First-principles data

crystal & space group & functional & remark & result \\
\hline
BaMg2N2O8 & P-3 & vdW-DF3-opt2 & - & hole mass (harmonic mean over directions) 7.888 m_e \\
Pb2CN2BrCl & No. 8 & DFT-PBEsol & - & hole mass (harmonic mean over directions) 0.604 m_e; shear modulus (Hill average) 13.46 GPa; Young's modulus (Hill average) 35.96 GPa; highest zone-centre vibration of the computed cell 1978 cm⁻¹; energy of mixing from Pb2CN2Cl2 and Pb2CN2Br2 in the C2/m structure 2.849 meV/atom; Poisson's ratio (Hill average) 0.336 \\
ordered In0.4Al0.4Ga0.2As0.8Sb0.2 & No. 44 & DFT-PBEsol & - & hole mass (harmonic mean over directions) 0.089 m_e; energy of mixing from In2Ga3As4Sb and In2Al3As4Sb in the Imm2 structure -4.23 meV/atom \\
InSb2S4F & No. 12 & DFT (LDA) & - & hole mass (harmonic mean over directions) 0.909 m_e \\
ordered Na0.5Li0.5Ag2Cl3 & No. 65 & MS-PBEl & - & hole mass (harmonic mean over directions) 0.855 m_e \\
BaTa2O6 & P-31m & DFT-PBEsol & - & hole mass (harmonic mean over directions) 1.057 m_e; shear modulus (Hill average) 38.18 GPa; Young's modulus (Hill average) 101.1 GPa; elastic constant C11 220.2 GPa; elastic constant C12 118.6 GPa \\
LiBaBiI5Cl & No. 1 & DFT-PBEsol & doubtful & hole mass (harmonic mean over directions) 1.074 m_e \\
K4HClBr2 & No. 10 & DFT-r2SCAN & doubtful & hole mass (harmonic mean over directions) 5.269 m_e \\
ordered MgGeSb0.5AsP0.5 & No. 5 & DFT (LDA) & - & hole mass (harmonic mean over directions) 0.147 m_e; energy of mixing from MgGeSbAs and MgGeAsP in the I212121 structure -1.296 meV/atom \\
RbGeF2Cl & No. 11 & DFT-PBEsol & doubtful & hole mass (harmonic mean over directions) 0.835 m_e \\
Ti2Pt2GaSb & No. 122 & WC & - & hole mass (harmonic mean over directions) 0.865 m_e \\
Tl2MnCl2Br4 & No. 139 & DFT-PBEsol & doubtful & hole mass (harmonic mean over directions) 0.946 m_e \\